Simulation summary

Compound  Symmetry  System  Method  Calculated band gap [eV]
orthorhombic WGeSi  Amm2  ε = +2% along [010], all other strain components zero  AM05  0.0